| formula | case | functional | remark | Fermi-referenced Mo 3d5/2 XPS binding energy calibrated to a single measured peak [eV] | Mo 3d5/2 core-level shift with respect to the substrate line [eV] |
|---|---|---|---|---|---|
| pristine molybdenum (110) substrate | surface Mo atom (bonded to 10 Mo, and to S of the adsorbate; level with the adsorbate-free surface's top heavy atom) beside reacted SF6 (split into S (on Mo) and 6 × F (on Mo)), at a coverage of 0.89/nm² | RPBE ΔSCF on r²SCAN+rVV10 geometries | its lab check passed, but had no case like this; other products may be lower | 227.78 | -0.12 |